IrAs2 in Pa-3 | r2SCAN | density: 10.70 g/cm³ | energy above competing phases: 192 meV/atom | cohesive energy: 4.65 eV/atom | states at Fermi level: 0.89 per eV per atom [measured: IrAs2 (P21/c): density = 10.86 g/cm³ (300 K)]
ScTaO4 in Cmmm | r2SCAN | density: 6.76 g/cm³ | cohesive energy: 7.32 eV/atom
LiSr2MnH6 in Fm-3m | r²SCAN+rVV10 | density: 3.91 g/cm³ | energy above competing phases: 24 meV/atom | cohesive energy: 2.82 eV/atom
GdCoOsH6 in R3m, no. 160 | r2SCAN | density: 8.30 g/cm³ | cohesive energy: 3.70 eV/atom